Calculations on the gas-phase dissociative electron attachment e⁻ + SeMe(NEt2) → SeMe⁻ + NEt2 with ωB97M-V//ωB97X-D3(BJ) (remark: not checked against measurements) yield a thermochemical threshold at 0 K of 0.30 eV. With r²SCAN-D4//ωB97X-D3(BJ), we obtain for the gas-phase dissociative ionization e⁻ + VHEt3 → VHEt2 + C2H5⁺ + 2 e⁻ (remark: not checked against measurements) a thermochemical threshold at 0 K of 10.09 eV. Calculations on the gas-phase dissociative electron attachment e⁻ + Pt(CO)3(CNMe) → Pt(CO)2(CNMe)⁻ + CO (CNMe: methyl isocyanide) with r²SCAN-D4//ωB97X-D3(BJ) (remark: not checked against measurements) yield a thermochemical threshold at 0 K of -0.30 eV. With ωB97M-V//ωB97X-D3(BJ), we obtain for the gas-phase ion-pair formation e⁻ + CoCp(CO)(py) → Co(CO)(py)⁺ + Cp⁻ + e⁻ (py: pyridine) (remark: not checked against measurements; the double hybrid and the other functionals disagree; a ground state's spin is unsure) a thermochemical threshold at 0 K of 6.50 eV. Calculations on the gas-phase ion-pair formation e⁻ + AlCl2(iPr-amd) → AlCl2⁻ + iPr-amd⁺ (rearranged) + e⁻ (iPr-amd: N,N'-diisopropylacetamidinato) with r²SCAN-D4//ωB97X-D3(BJ) (remark: not checked against measurements) yield a thermochemical threshold at 0 K of 8.79 eV. Calculations on Sn(GeH3)Cl2⁺ formation from gas-phase Sn(GeH3)Cl3 (e⁻ + Sn(GeH3)Cl3 → Sn(GeH3)Cl2⁺ + Cl + 2e⁻) with CCSD(T)//ωB97X-D3(BJ) (remark: not checked against measurements) yield a thermochemical threshold at 0 K of 11.24 eV. Calculations on the gas-phase ion-pair formation e⁻ + BCl2(iPr-amd) → BCl(iPr-amd)⁺ + Cl⁻ + e⁻ (iPr-amd: N,N'-diisopropylacetamidinato) with r²SCAN-D4//ωB97X-D3(BJ) (remark: not checked against measurements) yield a thermochemical threshold at 0 K of 6.13 eV. Calculations on the gas-phase dissociative ionization e⁻ + La(SiMe3)Cl2 → LaCl2⁺ + SiMe3 + 2 e⁻ with CCSD(T)//ωB97X-D3(BJ) (remark: not checked against measurements) yield a thermochemical threshold at 0 K of 8.32 eV.